Computed values

[harmonic transition-state theory on RPBE//rev-vdW-DF2] reaction Mo((CH3)3CN)(N(CH3)2)2* → Mo(N(CH3)2)2* + (CH3)3CN* on Mo/N-terminated β-Mo2N(001) (remark: the program warned about an electronic state; the barrier may be too low, as DFT didn't follow the whole path): lg(k_fwd/s⁻¹) at 200 °C = 4.4, lg(k_fwd/s⁻¹) at 300 °C = 5.9, lg(k_fwd/s⁻¹) at 400 °C = 6.9, log10 of the reverse rate constant in s⁻¹ at 300 °C, per site at unit coverages = 3.1
[r2SCAN+rVV10] Ir(111)-(2×2) with 0.25 ML of O in fcc sites, surface Ir atom (bonded to 9 Ir, and to O of the adsorbate; 1.2 Å below the adsorbate-free surface's top heavy atom) beside reacted HCHO (split into CHO (on Ir and O) and H (on Ir)), θ = 0.98 nm⁻² (remark: other products may be lower): minimum bond distance r_min(Ir–Ir) = 2.68 angstrom, longest Ir–Ir bond length = 2.75 angstrom, surface–adsorbate Ir–O bond length = 2.08 angstrom
[r²SCAN] amorphous InGaO_x (In/Ga = 1/1), O atom (neighbours Ga at 1.89 Å (which has 4 O), Ga at 1.92 Å (5 O), Ga at 2.08 Å (5 O), In at 2.30 Å (6 O); 2.45 Å from the defect) at an O vacancy holding two H (charge 0; as two H on metals; the missing O was bonded to 1 In and 2 Ga; nearest metals Ga at 1.9 Å, Ga at 2.0 Å, In at 2.2 Å, In at 3.2 Å and Ga at 3.2 Å) (remark: such values missed their lab check; a learned potential made the glass; the sign means little, as η is near 1): electric quadrupole coupling constant C_Q of the O-17 nucleus = -2.95 MHz, ηQ = 0.91
[rev-vdW-DF2//r2SCAN+rVV10] H/Si(111) at a coverage of one H on every top-layer Si atom, etch step (*Si)3SiBr + HBr(g) → (*Si)2SiBr2 + *SiH (HBr breaking the Si-Si back bond), supercell cross-section 1.15 nm² (remark: not checked against measurements; other bonds change too): reaction energy ΔEr (product relative to isolated reactants) = 0.35 eV
[r²SCAN] amorphous InGaZnO4 of low density (4.75 g/cm³), Ga atom (bonded to 4 O; 2.95 Å from the defect) at an O vacancy holding two H (charge 0; as two H on metals; the missing O was bonded to 1 In, 1 Ga and 1 Zn; nearest metals Ga at 2.0 Å, Zn at 2.2 Å, In at 2.2 Å, Ga at 3.0 Å and Zn at 3.7 Å) (remark: such values missed their lab check; a learned potential made the glass): ⁷¹Ga QCC (C_Q) = -12.3 MHz, ηQ = 0.88
[PBEsol on r2SCAN geometries] orthorhombic NiSi in Pnma, vacancy-mediated migration of molybdenum, substitutional on the Ni site, paired with a Ni vacancy, b < a < c setting, chemical potentials limited by the elemental phases or spontaneous vacancy formation, competing compounds neglected (remark: the same calculation in r2SCAN missed its lab check; diffusion in real samples may be far faster): activation energy for diffusion including vacancy formation in the nickel-rich limit = 3.95 eV, activation energy for diffusion including vacancy formation in the silicon-rich limit = 2.77 eV
[B2GP-PLYP-D3(BJ)//ωB97X-D3(BJ)] gas-phase dissociative ionization e⁻ + GeMe(OH)3 → GeMe(OH)2 + OH⁺ + 2 e⁻ (remark: not checked against measurements): thermochemical threshold Eth(0 K) = 17.49 eV
[r2SCAN+rVV10//rev-vdW-DF2] surface reaction CH3NHCHCH2_ads → CH3NHCCH2_ads + H_ads on single-crystal Ni(111) (remark: the same calculation in rev-vdW-DF2 missed its lab check): barrier height from the adsorbed reactant to the transition state = 0.56 eV, energy of the activated complex relative to the reactant in the gas phase = -1.15 eV
[r²SCAN] cubic C in Fd-3m, compressed along the [110] axis, cell otherwise free to relax: lateral strain normal to both the load axis and [001] at 0.8% axial compression = 0.0 %, lateral strain normal to both the load axis and [001] at 2% axial compression = 0.0 %, lateral strain normal to both the load axis and [001] at 4% axial compression = 0.0 %, lateral strain normal to both the load axis and [001] at 6% axial compression = 0.0 %, lateral strain normal to both the load axis and [001] at 8% axial compression = 0.0 %, lateral strain normal to both the load axis and [001] at 10% axial compression = 0.0 %
[rev-vdW-DF2] SiCl2 adsorbed on Si-terminated tetragonal MoSi2(112) precovered with 3.2 CH per nm², 1.24 nm² cell (remark: the surface itself rearranges): net QTAIM charge on the adsorbate = -0.25 e, change in work function due to adsorption = 0.53 eV, wavenumber of the stiffest harmonic adsorbate mode = 499 1/cm
[optB88-vdW//rev-vdW-DF2] CH3C(CH2)CH2* decomposition to tmm* and H* over Cu(111), tmm: trimethylenemethane (remark: not checked against measurements): reaction energy for separately adsorbed reactants and products = 0.45 eV
[RPBE-D3//r2SCAN+rVV10] atomic N adsorbed on amorphous SiO2 with 4.1 F per nm², θ = 0.69 nm⁻² (remark: not checked against measurements; distant slab atoms move, so it may depend on the cell's size; one small patch, and a learned potential made the glass; the surface is metastable, as it has a lower form; a bond of the surface opens): electronic adsorption energy ΔE_ads, exothermic negative = -1.04 eV, E(adsorbate/surface) − E(surface) − ½E(N2) = 4.02 eV